{"formula": "HgTa3", "sg": "Pm-3n, #223", "xc": "DFT (PBEsol)", "frequency of the lowest Γ-point optical mode (negative values denote imaginary frequencies) [cm^-1]": 63.72}
{"formula": "AgCuMo5Ti", "sg": "Pmm2, #25", "xc": "r2SCAN meta-GGA", "DOS near EF (about ±0.2 eV) [states/eV per atom]": 1.035}
{"formula": "N", "sg": "C2221, #20", "case": "P = 1 GPa", "xc": "rVV10", "remark": "doubtful: two programs disagree under rVV10", "average volume per atom [Å3/atom]": 17.2}
{"formula": "Al4InAs4P", "sg": "R3m, #160", "xc": "HLE17", "effective mass of electrons [mₑ]": 0.13}